Computed values

Ti2SnGeO8 in Cmmm by GGA-PBEsol => enthalpy of formation -2.45 eV atom⁻¹
Nb4Ru3Mo2 in P-3m1 by HSE (remark: doubtful: it includes the strain energy of another functional's geometry) => enthalpy of formation -0.21 eV atom⁻¹
LaPdTe in P-6m2 by PET-OMat-S (machine-learned potential) => enthalpy of formation -1.18 eV atom⁻¹
tetragonal CsN3 in I4/mcm by PET-MAD-S 1.6 (machine-learned potential) => enthalpy of formation -0.25 eV atom⁻¹; vs experiment: formation enthalpy = -9.92 kJ/mol
BeHg3Te4 in P3m1 by r²SCAN => enthalpy of formation -0.19 eV atom⁻¹
PdInSn in P63mc by r2SCAN+rVV10 => enthalpy of formation -0.33 eV atom⁻¹
BeCd3S2Te2 in Cm by vdW-DF3-opt1 => enthalpy of formation -0.54 eV atom⁻¹
PtCuS2 in Pmna by GGA-PBEsol => enthalpy of formation -0.33 eV atom⁻¹
MgSn2Zn4O7 in R3m by SOGGA (remark: doubtful: it includes the strain energy of another functional's geometry) => enthalpy of formation -1.41 eV atom⁻¹
Ba3CaTe4 in Cmmm by LDA => enthalpy of formation -1.74 eV atom⁻¹
SrLaIr in P3m1 by HSE => enthalpy of formation -0.43 eV atom⁻¹
Cs2BiOF5 in I4mm by MS-PBEl => enthalpy of formation -2.09 eV atom⁻¹
BaSWO6 in P3 by rMS-RPBEl => enthalpy of formation -1.90 eV atom⁻¹
Zr2GaC in R-3m by GGA-PBEsol => enthalpy of formation -0.80 eV atom⁻¹
RuPt2Li in P4/mmm by LAK => enthalpy of formation -0.24 eV atom⁻¹
Zr3NbZn2 in P4/mmm by MACE-MPA-0 (machine-learned potential) => enthalpy of formation -0.17 eV atom⁻¹
Cd6S4SeTe in P3m1 by r2SCAN+D4 => enthalpy of formation -0.76 eV atom⁻¹
cubic antiperovskite Mg3NAs by PET-MAD-S 1.6 (machine-learned potential) => enthalpy of formation -0.91 eV atom⁻¹
CuHfN2 in P3m1 by r2SCAN+rVV10 => enthalpy of formation -0.79 eV atom⁻¹
Rb2AuCuSe2 in C2/m by LDA (remark: doubtful: it includes the strain energy of another functional's geometry) => enthalpy of formation -0.66 eV atom⁻¹
Pb2MnTeO6 in Fm-3m by HSE (remark: not the ground state) => enthalpy of formation -1.23 eV atom⁻¹
RePd2PtO6 in Cmmm by r2SCAN+rVV10 (remark: doubtful: it includes the strain energy of another functional's geometry) => enthalpy of formation -0.72 eV atom⁻¹
HgCP2 in P21/c by PET-OMat-S (machine-learned potential) (remark: doubtful: it includes the strain energy of another functional's geometry) => enthalpy of formation 0.61 eV atom⁻¹
LaRu2In2C in P4/mmm by LDA (remark: doubtful: it includes the strain energy of another functional's geometry) => enthalpy of formation -0.16 eV atom⁻¹